Computed values

Compound, Symmetry, System, Method, Remark, Result
(1 1 0)-oriented O7 Si2 Tm2 surface, C2/m, 5.3 Å thick film, DFT-PBEsol, not the ground state, average nearest-neighbor distance 1.728 Å; film thickness t from the outermost nuclear positions 4.104 Å; minimum interatomic distance 1.623 Å
Bi1 Fe2 O6 Sc1, Amm2, "neutral oxygen vacancy (next to 2 Fe and 1 Sc), calculated in a cell of 30 atoms", DFT (r2SCAN), not the ground state, total spin moment per cell 28 Bohr magnetons; largest local magnetic moment (spin contribution) 3.827 Bohr magnetons
(0 1 0)-oriented Cd1 Cu2 S3 Se1 Si1 surface, Cm, 3.9 Å thick film, hybrid DFT (HSE06), -, theoretical min. direct gap 3.081 eV
MgIn2, Cm, "(010) surface, 10.0 Å film", DFT (r2SCAN), -, surface energy per unit area 0.49 J/m^2